Task: estimate the MPB, on r2SCAN with the gap of HSE06 result for As2InK2Li [Cmce, orthorhombic].
Answer: minimum pitch between two waveguides at 1310 nm 1115 nm

Q: What does MPB, on r2SCAN with the gap of HSE06 give for CuLaSe2 [P21/c, monoclinic]?
A: The minimum pitch between two waveguides at 1310 nm is 1031 nm.

Task: estimate the MPB, on r2SCAN with the gap of HSE06 result for chalcopyrite copper indium disulfide [I-42d, tetragonal].
Answer: minimum pitch between two waveguides at 1310 nm 1125 nm

Task: estimate the MPB, on r2SCAN+rVV10 with the gap of HSE06 result for Br2ITl [R-3m, rhombohedral].
Answer: minimum pitch between two waveguides at 1310 nm 1500 nm

Task: estimate the MPB, on r2SCAN with the gap of HSE06 result for As2GaK2Na [Ibam, orthorhombic].
Answer: minimum pitch between two waveguides at 1310 nm 1170 nm

Task: estimate the MPB, on r2SCAN with the gap of HSE06 result for cristobalite-like germanium(IV) selenide [I-42d, tetragonal].
Answer: minimum pitch between two waveguides at 1310 nm 1175 nm

Task: estimate the MPB, on r2SCAN with the gap of HSE06 result for potassium beryllium phosphate (KBePO4) [Pna21, orthorhombic].
Answer: minimum pitch between two waveguides at 1310 nm 5763 nm

Q: What does MPB, on r2SCAN+rVV10 with the gap of HSE06 give for MgTe3Zn2 [Cc, monoclinic]?
A: The minimum pitch between two waveguides at 1310 nm is 1311 nm.

Q: What does MPB, on r2SCAN+rVV10 with the gap of HSE06 give for LaS2Tl [R-3m, rhombohedral]?
A: The minimum pitch between two waveguides at 1310 nm is 1352 nm.

Q: What does MPB, on r2SCAN+rVV10 with the gap of HSE06 give for TlLaTe2 [R-3m]?
A: The minimum pitch between two waveguides at 1310 nm is 1061 nm.

Task: estimate the MPB, on r2SCAN+rVV10 with the gap of HSE06 result for inverse spinel MgGa2O4 [Imma].
Answer: minimum pitch between two waveguides at 1310 nm 2771 nm

Task: estimate the MPB, on r2SCAN+rVV10 with the gap of HSE06 result for Mg2Ga2S5 [P-3m1].
Answer: minimum pitch between two waveguides at 1310 nm 1559 nm

Task: estimate the MPB, on r2SCAN with the gap of HSE06 result for Cu2HgS3SeSi [Cm, monoclinic].
Answer: minimum pitch between two waveguides at 1310 nm 1149 nm

Task: estimate the MPB, on r2SCAN with the gap of HSE06 result for CuS3ScSn [Cmc21, orthorhombic].
Answer: minimum pitch between two waveguides at 1310 nm 1013 nm